| Compound | Symmetry | Method | Remark | Formation energy [eV/atom] |
|---|---|---|---|---|
| PdPtNi8 | P4/m | r2SCAN | - | -0.02 |
| Pd2RhAl | P4/mmm | PBEsol | - | -0.51 |
| alpha′-Ag3In | Pm-3m | MS2 | - | -0.07 |
| ordered Hg0.5Zn0.5S | #31 | PBEsol | - | -0.50 |
| V-Cu compound VCu3 | #221 | r2SCAN+rVV10 | - | 0.18 |
| Sr2AlGa3S4Se4 | Pm | PET-OMat-S (machine-learned potential) | - | -1.17 |
| K2SnTeO6 | #146 | LDA | doubtful: it includes the strain energy of another functional's geometry | -1.88 |
| SnCoGe (tin cobalt germanide) | #216 | HSE06 | - | 0.12 |
| Pt6AuSb (platinum gold antimonide) | #225 | AM05 | doubtful: it includes the strain energy of another functional's geometry | -0.07 |
| BaSiSe3 | #12 | HSE06 | - | -1.28 |
| InAlAsP | #115 | PBEsol | - | -0.33 |
| ScCoC2 (scandium cobalt carbide) | #38 | LDA | - | -0.43 |
| Rb2AuCuSe2 | C2/m | LDA | - | -0.67 |
| Nb-Rh-Ag compound NbRhAg2 | #123 | PBEsol | - | 0.17 |
| La-Cu-Al-Ga compound La2Cu2Al5Ga | #38 | PBEsol | - | -0.51 |
| Mg2Zn2S3Se | #156 | r2SCAN | - | -1.25 |